First-principles data

Calculations on vacancy-mediated migration of lithium in aluminum in Fm3̄m, #225 (Al-site substitutional–vacancy pair, vacancy also on the Al site) with PBEsol on r2SCAN geometries (remark: not checked against measurements) yield an Em (3D) of 0.67 eV, a peak energy of the highest impurity–vacancy exchange step, measured from the most strongly bound impurity–vacancy pair of 0.54 eV and a solute–vacancy binding energy (positive = attractive) of -0.03 eV.
With RPBE on r2SCAN geometries, we obtain for vacancy-mediated migration of bismuth in molybdenum monocarbide in P6̄m2, #187 (C-site substitutional–vacancy pair, vacancy also on the C site) (remark: not checked against measurements; activation energies built on it missed their lab check) an in-plane migration barrier, (001) plane of 3.53 eV, an upper bound on the barrier to 3D long-range migration, Em of 4.45 eV and a peak energy of the highest impurity–vacancy exchange step, measured from the most strongly bound impurity–vacancy pair of 3.53 eV.